{"compound": "CH3OH* → CH3O* + H* step on an Ru(0001) slab with 3.1 Me-amd per nm² already adsorbed", "system": "1.59 nm² cell, Me-amd: N,N'-dimethylacetamidinate", "method": "r2SCAN+rVV10//rev-vdW-DF2", "remark": "not checked against measurements", "reaction energy with each species adsorbed separately [eV]": -0.67}
{"compound": "Si", "system": "nearest-neighbor F_i–O_i pair, total magnetic moment 0 μB for q = +1 and 1 μB for q = 0", "method": "HSE06", "remark": "one charge is never the lowest (negative U); such energies were too low in their lab check", "E_abs for electron photoemission to the conduction band from q = 0 (vertical) [eV]": 0.62, "vertical emission energy for radiative hole capture at charge state 0 [eV]": 0.52}
{"compound": "the reactant complex of the gas-phase protolysis Zr(N(CH3)2)4 + HCOOH → Zr(N(CH3)2)3(HCOO) + HN(CH3)2", "system": "singlet", "method": "ωB97X-D3(BJ)", "H–N distance (bond formed in the reaction) [Å]": 1.60, "Mayer bond order of the H–N bond formed in the reaction": 0.17}
{"compound": "amorphous indium-zinc oxide (5:1 In:Zn)", "system": "O atom (neighbours Zn at 2.00 Å (which has 5 O), In at 2.09 Å (6 O), In at 2.12 Å (6 O); 2.66 Å from the defect) at an O vacancy (charge +2; the missing O was bonded to 4 In; nearest metals In at 2.0 Å, In at 2.5 Å, In at 2.9 Å, In at 3.0 Å and Zn at 3.2 Å), broadening width 1 eV, energies corrected to reproduce the experimental peak in ZnO", "method": "r2SCAN with a full core hole", "remark": "not checked against measurements; a learned potential made the glass; includes a lasting rearrangement of the glass", "oxygen K-edge photoabsorption cross section at peak 1 of 2 [Mb]": 0.88, "O K-edge absorption cross section at the 2nd of 2 peaks [Mb]": 0.68}
{"compound": "wurtzite AlN co-doped with Mg (25% of cation sites) and Sn (25% of cation sites)", "system": "zero stress, one Al24Mg12Sn12N48 SQS supercell, best unconstrained minimum-energy path found for switching 48 f.u.", "method": "LDA", "remark": "not checked against measurements", "transition-state energy for polarization switching, relative to the initial polar state [meV per formula unit]": 82.0}
{"compound": "alpha-Al2O3", "system": "nearest-neighbor La_Al–Va_O pair, charge +1, spin 1/2, about C1 symmetry, nucleus: O with 4 Al at 1.81 to 1.98 Å, 1.81 Å from the atom with the most spin", "method": "r2SCAN on HSE06 geometries", "oxygen-17 quadrupole coupling constant (QCC) [MHz]": 2.32, "integrated spin magnetization in the atom's Voronoi volume [electrons]": 0.025}
{"compound": "α-cristobalite SiO2(101) with 4.9 NH2 per nm²", "system": "etch step (*O)SiF3 + HF(g) + H2O(g) → *OH + H2O(g) + SiF4(g) (HF breaking the last Si-O back bond, with H2O as the proton's relay; once the site has reacted with 2 HF), 1.63 nm² cell", "method": "HSE06-D3(BJ)//r2SCAN+rVV10", "remark": "the surface is metastable, as it has a lower form", "calculated thin-slab bandgap (before the etch step, surface states included) [eV]": 6.13, "E_HOMO − E_vac of the slab before reaction [eV]": -6.96, "slab LUMO energy vs. vacuum before the reaction step [eV]": -0.83, "calculated electronic gap of the thin product slab (surface states included, no gas-phase products present) [eV]": 5.81, "highest occupied eigenvalue of the reacted slab, referenced to the vacuum level, with no gas-phase products present [eV]": -6.48, "E_LUMO of the reacted slab (E_vac = 0, any gas product removed) [eV]": -0.68}
{"compound": "gaseous InMe2(SiMe3)", "system": "name: dimethyl(trimethylsilyl)indium", "method": "binary-encounter-Bethe (BEB) theory on G0W0 levels//ωB97X-D3(BJ)", "remark": "this method missed its lab check", "maximum total electron-impact ionization cross section [Å²]": 25.1}
{"compound": "AlN", "system": "nearest-neighbor Si_Al–Zr_Al pair, charge +1, spin 1/2, about C1 symmetry, nucleus: Zr with 5 N at 2.03 to 2.73 Å, part of the defect and with the most spin", "method": "r2SCAN on HSE06 geometries", "integrated spin magnetization in the atom's Voronoi volume [electrons]": 0.601}
{"compound": "RhSi", "space_group": "P2_13, no. 198", "system": "B20 structure, uniaxial tension along [110]", "method": "r2SCAN", "remark": "not checked against measurements", "engineering strain at the peak of the tensile stress–strain curve [%]": 11.1}
{"compound": "hydroxylated monoclinic HfO2(-111) surface (2.3 terminal OH/nm², 2.3 bridging OH/nm²)", "system": "C atom (bonded to O and Co, and to O of the surface) of intact adsorbed Co(CO)3(NO), adsorption density 0.76 nm⁻²", "method": "HSE06 ΔSCF on r2SCAN+rVV10 geometries", "remark": "its lab check passed, but had no case like this; a bond of the surface opens; less sure, as electrons probably drifted into a level that the hole pulls down", "BE(C 1s) relative to E_vac of the surface prior to adsorption (single-line experimental calibration) [eV]": 292.75}
{"compound": "amorphous indium-zinc oxide (1:5 In:Zn)", "system": "In atom (bonded to 6 O at 2.11 to 2.31 Å), quenched structure 6, no defects", "method": "r2SCAN", "remark": "such values missed their lab check, which had only other elements; a learned potential made the glass", "QCC C_Q for In-115 [MHz]": 188, "ηQ": 0.53}